First-principles data

| crystal | space group | system | method | result |
|---|---|---|---|---|
| tetragonal PdK₂Cl₄ | No. 123 | neutral missing chlorine atom, 28 atoms per supercell | HSE06@PBE | computed energy gap between occupied and unoccupied states 1.845 eV; total spin moment per cell 1 μ_B; maximum site-projected spin moment 0.589 μ_B |
| triclinic Zr₃CN₂ | No. 2 | substitutional phosphorus on the carbon site, 1 out of 4 | r²SCAN | DOS within ~0.4 eV of E_F 0.293 states/eV per atom |
| W2SSe3 | P2/m | sheet, 2 layers | GGA-PBE | conduction band minimum below the vacuum level 3.56 eV |
| hexagonal AlBN₂ | No. 187 | - | rVV10 | computed band gap E_g 2.90 eV |
| alpha-SrSi₂ (001) | - | 6.6 Å thick layer | GGA-PBE | vacuum work function 3.39 eV |
| rhombohedral In₂PAs (112̄0) | No. 166 | 5.9 Å thick layer | GGA-PBEsol | vacuum work function 4.61 eV |
| tetragonal TiHfSr₂O₆ | No. 87 | substitutional phosphorus on the oxygen site (4-fold site), 1 out of 24 | MACE-MPA-0 (machine-learned potential) | energy of substitution 7.29 eV |
| cubic AgAl₃ (111) | No. 221 | 9.3 Å thick layer | GGA-PBEsol | computed band gap E_g 0.00 eV |